Crystal	Case	Functional	Remark	Result
gallium arsenide	silicon–zinc defect pair (Si_As–Zn_Ga), in the q = 0 charge state	r2SCAN	such values missed their lab check, which had only other elements; one k-point can split like atoms by about 0.3 eV	Ga 2p binding-energy shift from the defect-free crystal in the initial-state approximation (average of 3 atoms 3.0 Å from the defect center) -0.42 eV; Ga 2p binding-energy shift from the defect-free crystal in the initial-state approximation (average of 2 atoms 4.2 Å from the defect center) -0.14 eV; initial-state Ga 2p core-level binding-energy shift relative to the perfect crystal (single atom 5.0 Å from the defect center, lower value of the 2 inequivalent sites at that distance) -0.03 eV; average initial-state Ga 2p core-level shift (CLS, binding-energy scale) from pristine bulk for 2 atoms in the shell 5.0 Å from the defect center, higher in value of the shell's 2 environments 0.03 eV
Ga2O3 (amorphous)	O atom (bonded to 3 Ga at 1.84 to 1.89 Å) (the 3rd highest in coupling of 4 such), quenched sample no. 5, free of defects	r2SCAN	such values missed their lab check; a learned potential made the glass	¹⁷O C_Q 5.87 MHz; asymmetry parameter η of the electric field gradient tensor 0.44